Computed values

Crystal  Symmetry  System  Theory  Remark  Work function φ [eV]
B2 TiCo (110) surface  Pm-3m, #221  thickness t = 6.3 Å  vdW-DF  -  3.7
GeSSe  -  neutral Ge vacancy in a sheet, 48-atom cell  revPBE  doubtful  5.5